crystal; method; energy of the triplet relative to the broken-symmetry singlet [kJ/mol]
gaseous WO2; r²SCAN-D4//PBE0-D3(BJ); 12.0